DFT results

Calculations on polar orthorhombic (Pca21) ZrO2 with Sr on 3.12% of the cation sites and compensating vacancies on 1.56% of the O sites ((111) film at -2% biaxial strain, one quasi-random Zr31SrO63 cell, single domain, axis 1 the long one and 3 along the polarization as counted from fluorite) with r²SCAN (remark: not checked against measurements) yield a piezoelectric constant d33,f of a clamped film (along its normal) of -5.05 pm/V.
Calculations on polar orthorhombic (Pca21) ZrO₂ (film orientation (111), biaxial strain -1%, domain state: single, tensor axes: 1 = long axis, 3 = P direction from the fluorite reference) with PBEsol (remark: not checked against measurements) yield a piezoelectric constant d33,f of a clamped film (along its normal) of -2.74 pm/V.
Calculations on polar orthorhombic (Pca21) ZrO₂ with Al on 6.25% of the cation sites and compensating vacancies on 1.56% of the O sites (ε_biax = +1%, (001) film, one Zr₃₀Al₂O₆₃ SQS, monodomain, axes: 1 long, 3 along P (P = 0 in fluorite)) with PBEsol (remark: not checked against measurements) yield a piezoelectric constant d33,f of a clamped film (along its normal) of -4.07 pm/V.
Calculations on wurtzite ZnO with 33.3% Mg on the cation sublattice ((0001) growth plane, -1% biaxial strain, one quasi-random Zn₃₂Mg₁₆O₄₈ simulation cell, free of domain walls) with PBEsol (remark: the same calculation in r2SCAN+rVV10 missed its lab check) yield a piezoelectric constant d33,f of a clamped film (along its normal) of 5.81 pm/V.
Calculations on wurtzite-structure AlN containing 8.33 at.% zinc and 8.33 at.% zirconium relative to total cations ((0001) growth plane, 0% biaxial strain, one quasi-random Al₄₀Zn₄Zr₄N₄₈ simulation cell, free of domain walls) with r2SCAN+rVV10 (remark: this method missed its lab check) yield a piezoelectric constant d33,f of a clamped film (along its normal) of 5.46 pm/V.
With r2SCAN+rVV10, we obtain for polar orthorhombic (Pca21) ZrO₂ with Sc on 6.25% of the cation sites and compensating vacancies on 1.56% of the O sites (ε_biax = -3%, (001) film, one Zr₃₀Sc₂O₆₃ SQS, monodomain, axes: 1 long, 3 along P (P = 0 in fluorite)) (remark: not checked against measurements; functionals disagree widely) a piezoelectric constant d33,f of a clamped film (along its normal) of -0.85 pm/V.
Calculations on wurtzite GaN with 33.3% Lu on the cation sublattice ((0001) growth plane, 0% biaxial strain, one quasi-random Ga₃₂Lu₁₆N₄₈ simulation cell, free of domain walls) with PBEsol (remark: the same calculation in r2SCAN+rVV10 missed its lab check) yield a piezoelectric constant d33,f of a clamped film (along its normal) of 8.03 pm/V.
Calculations on wurtzite AlN with 8.33% La on the cation sublattice ((0001) growth plane, +3% biaxial strain, one quasi-random Al₄₄La₄N₄₈ simulation cell, free of domain walls) with PBEsol (remark: the same calculation in r2SCAN+rVV10 missed its lab check) yield a piezoelectric constant d33,f of a clamped film (along its normal) of 9.72 pm/V.
With r2SCAN+rVV10, we obtain for polar orthorhombic (Pca21) Hf0.5Zr0.5O2 with Sc on 6.25% of the cation sites and compensating vacancies on 1.56% of the O sites ((111) film at 0% biaxial strain, one quasi-random Hf15Zr15Sc2O63 cell, single domain, axis 1 the long one and 3 along the polarization as counted from fluorite) (remark: not checked against measurements) a piezoelectric constant d33,f of a clamped film (along its normal) of -1.53 pm/V.
With r²SCAN, we obtain for polar orthorhombic (Pca21) ZrO₂ with Ca on 3.12% of the cation sites and compensating vacancies on 1.56% of the O sites (ε_biax = 0%, (111) film, one Zr₃₁CaO₆₃ SQS, monodomain, axes: 1 long, 3 along P (P = 0 in fluorite)) (remark: not checked against measurements) a piezoelectric constant d33,f of a clamped film (along its normal) of -2.57 pm/V.
Calculations on wurtzite Al₀.₇₅Sc₀.₂₅N with 16.7% Y on the cation sublattice ((0001) growth plane, +2% biaxial strain, one quasi-random Al₂₈Sc₁₂Y₈N₄₈ simulation cell, free of domain walls) with PBEsol (remark: the same calculation in r2SCAN+rVV10 missed its lab check) yield a piezoelectric constant d33,f of a clamped film (along its normal) of 23.79 pm/V.
Calculations on wurtzite GaN with Sc on 8.33% of the cation sites ((0001) film at +2% biaxial strain, one quasi-random Ga44Sc4N48 cell, single domain) with r2SCAN+rVV10 (remark: this method missed its lab check) yield a piezoelectric constant d33,f of a clamped film (along its normal) of 4.30 pm/V.
Calculations on wurtzite GaN with 50% Sc on the cation sublattice ((0001) growth plane, -1% biaxial strain, one quasi-random Ga₂₄Sc₂₄N₄₈ simulation cell, free of domain walls) with r2SCAN+rVV10 (remark: this method missed its lab check) yield a piezoelectric constant d33,f of a clamped film (along its normal) of 12.91 pm/V.
With PBEsol, we obtain for HfO₂ (Pca2₁) doped with Ce at 6.25% of the cation sublattice (ε_biax = +1%, (001) film, one Hf₃₀Ce₂O₆₄ SQS, monodomain, axes: 1 long, 3 along P (P = 0 in fluorite)) (remark: not checked against measurements) a piezoelectric constant d33,f of a clamped film (along its normal) of -4.74 pm/V.
With LDA, we obtain for wurtzite GaN with 33.3% Y on the cation sublattice ((0001) growth plane, +2% biaxial strain, one quasi-random Ga₃₂Y₁₆N₄₈ simulation cell, free of domain walls) (remark: the same calculation in r2SCAN+rVV10 missed its lab check) a piezoelectric constant d33,f of a clamped film (along its normal) of 11.37 pm/V.
With r²SCAN, we obtain for O-deficient orthorhombic Pca2_1 HfO₂ with uncompensated vacancies on 3.12% of the O sites (single-domain (001)-oriented film, 0% biaxial strain, Hf₃₂O₆₂ supercell, axis 1 along the long axis, axis 3 along the polarization referenced to fluorite) (remark: not checked against measurements) a piezoelectric constant d33,f of a clamped film (along its normal) of -3.91 pm/V.